Computed values

PBEsol with a finer k-mesh on r2SCAN+rVV10 geometries predicts that (001)-oriented polar orthorhombic Hf0.5Zr0.5O2 (space group Pca2_1) between short-circuited oxygen-terminated RuO2(100) electrodes (8 cation planes thick, ordered alloy, rutile RuO2 strained to fit the film, abrupt single-domain model, polarization counted from cubic fluorite, with 1 O added for each outermost cation at its top interface, polarized toward the top interface) (remark: the same calculation in HSE06 missed its lab check; carriers spilled into the film in r2SCAN+rVV10, so barriers and fields reflect a pinned band edge, not the interface) has an electron barrier (interface that the polarization points away from) of 3.13 eV, an electron barrier (interface that the polarization points toward) of 4.57 eV, a hole barrier (interface that the polarization points away from) of 0.97 eV and a hole barrier (interface that the polarization points toward) of -0.47 eV.

RPBE on r2SCAN+rVV10 geometries gives the Nb(111)/w-Al0.67Sc0.33N(0001)/Nb(111) capacitor in short circuit (8 cation planes thick, ordered alloy with zigzag chains of the rarer cation, bcc Nb strained to fit the film, abrupt single-domain model) (remark: the same calculation in HSE06 missed its lab check; the electrode is strained by up to 5.3%) an electron barrier (interface that the polarization points away from) of 0.97 eV, an electron barrier (interface that the polarization points toward) of 0.75 eV, a hole barrier (interface that the polarization points away from) of 1.97 eV and a hole barrier (interface that the polarization points toward) of 2.19 eV.

HSE06 band edges on the r2SCAN+rVV10 line-up gives (001)-oriented polar orthorhombic ZrO2 (space group Pca2_1) between short-circuited titanium-terminated TiN(111) electrodes (8 cation planes thick, rock-salt TiN strained to fit the film, abrupt single-domain model, polarization counted from cubic fluorite, with 1/2 F added for each outermost cation at its top interface, polarized away from the top interface) (remark: this method missed its lab check; a band edge is near the Fermi level in r2SCAN+rVV10, so carriers may spill into the film; electrons in the film probably pin an interface's barrier) an electron barrier (interface that the polarization points away from) of 1.16 eV, an electron barrier (interface that the polarization points toward) of 0.66 eV, a hole barrier (interface that the polarization points away from) of 4.41 eV and a hole barrier (interface that the polarization points toward) of 4.91 eV.

LDA on r2SCAN+rVV10 geometries predicts that a capacitor stack at 0 V (film: wurtzite Zn0.67Mg0.33O (0001), both electrodes: Re (0001)) (8 cation planes thick, ordered alloy with zigzag chains of the rarer cation, hcp Re strained to fit the film, single domain) (remark: the same calculation in HSE06 missed its lab check; an interface reacted; a band edge is near the Fermi level in r2SCAN+rVV10, so carriers may spill into the film) has an electron barrier (interface that the polarization points away from) of -0.59 eV, an electron barrier (interface that the polarization points toward) of 0.18 eV, a hole barrier (interface that the polarization points away from) of 2.24 eV and a hole barrier (interface that the polarization points toward) of 1.47 eV.

PBEsol on r2SCAN+rVV10 geometries gives (001)-oriented polar orthorhombic Hf0.5Zr0.5O2 (space group Pca2_1) between short-circuited (110)-oriented molybdenum electrodes (8 cation planes thick, ordered alloy, bcc Mo strained to fit the film, abrupt single-domain model, polarization counted from cubic fluorite, with Nb in place of the metal of the electrode's first plane at its top interface, polarized toward the top interface) (remark: the same calculation in HSE06 missed its lab check) an electron barrier (interface that the polarization points away from) of 1.31 eV, an electron barrier (interface that the polarization points toward) of 1.00 eV, a hole barrier (interface that the polarization points away from) of 2.74 eV and a hole barrier (interface that the polarization points toward) of 3.05 eV.

PBEsol with a finer k-mesh on r2SCAN+rVV10 geometries predicts that (001)-oriented polar orthorhombic Hf0.5Zr0.5O2 (space group Pca2_1) between short-circuited titanium-terminated TiN(111) electrodes (8 cation planes thick, ordered alloy, rock-salt TiN strained to fit the film, abrupt single-domain model, polarization counted from cubic fluorite, with 1/2 O removed and 1/2 F added for each outermost cation at its top interface, polarized toward the top interface) (remark: the same calculation in HSE06 missed its lab check) has an electron barrier (interface that the polarization points away from) of 0.75 eV, an electron barrier (interface that the polarization points toward) of 0.67 eV, a hole barrier (interface that the polarization points away from) of 3.30 eV and a hole barrier (interface that the polarization points toward) of 3.38 eV.

TASK on r2SCAN+rVV10 geometries gives a shorted capacitor of wurtzite Al0.67Sc0.33N (0001) on Pt(111) and under W(110) (8 cation planes thick, ordered alloy with zigzag chains of the rarer cation, fcc Pt and bcc W strained to fit the film, abrupt single-domain model, polarized toward the top interface) (remark: the same calculation in HSE06 missed its lab check; an electrode reconstructed) an electron barrier (interface that the polarization points away from) of 2.29 eV, an electron barrier (interface that the polarization points toward) of 1.83 eV, a hole barrier (interface that the polarization points away from) of 1.58 eV and a hole barrier (interface that the polarization points toward) of 2.03 eV.

PBEsol with a finer k-mesh on r2SCAN+rVV10 geometries gives a metal-ferroelectric-metal stack of (111)-oriented Pca2_1 Hf0.5Zr0.5O2 and Pt(111) electrodes at zero bias (8 cation planes thick, ordered alloy, fcc Pt strained to fit the film, abrupt single-domain model, polarization counted from cubic fluorite) (remark: the same calculation in HSE06 missed its lab check; an electrode reconstructed) an electron barrier (interface that the polarization points away from) of 2.12 eV, an electron barrier (interface that the polarization points toward) of 2.11 eV, a hole barrier (interface that the polarization points away from) of 1.90 eV and a hole barrier (interface that the polarization points toward) of 1.91 eV.